When an yttrium-on-lanthanum substitution next to a vacant oxygen site in hexagonal La2O3 (defect charge +2, O site with CN = 4, host d(O–La) = 2.37–2.45 Å) is calculated with DFT-r2SCAN (remark: such values missed their lab check), the initial-state EB(defective) − EB(pristine) for O 1s, averaged over 3 atoms 2.0 Å from the defect center is 0.20 eV, the initial-state EB(defective) − EB(pristine) for O 1s, averaged over 3 atoms 3.3 Å from the defect center is 0.21 eV, the initial-state EB(defective) − EB(pristine) for O 1s, averaged over 3 atoms 3.9 Å from the defect center is 0.31 eV and the O 1s EB(defective) − EB(pristine) in the initial-state picture for an atom 4.9 Å from the defect centre is 0.06 eV.

We ran DFT-r2SCAN on tungsten in an interstitial position in baddeleyite-type HfO2 (q = +4) (remark: such values missed their lab check; the ground state's spin is unsure) and found that its O 1s EB(defective) − EB(pristine) in the initial-state picture for an atom 2.3 Å from the defect centre is 1.52 eV, its O 1s EB(defective) − EB(pristine) in the initial-state picture for an atom 3.3 Å from the defect centre is 0.67 eV, its O 1s EB(defective) − EB(pristine) in the initial-state picture for an atom 3.4 Å from the defect centre is 0.74 eV and its O 1s EB(defective) − EB(pristine) in the initial-state picture for an atom 4.0 Å from the defect centre is 1.02 eV.